crystal & case & method & remark & energetically favoured charge state with E$_{F}$ at the top of the In$_{0.5}$Ga$_{0.5}$As valence band [e] & q (E$_{F}$ at In$_{0.5}$Ga$_{0.5}$As CBM) [e] \\
\hline
interstitial H near the interface of Al2O3 on As-terminated In0.5Ga0.5As(001) & Al$_{2}$O$_{3}$/In$_{0.5}$Ga$_{0.5}$As(001) interface 2, lower As-terminated In$_{0.5}$Ga$_{0.5}$As face, 1.3 Å away on the In$_{0.5}$Ga$_{0.5}$As side, coordinated by 1 As (q = +1) or 1 As (q = -1) & TASK & one site in one model; shallow levels aren't counted & 1 & -1 \\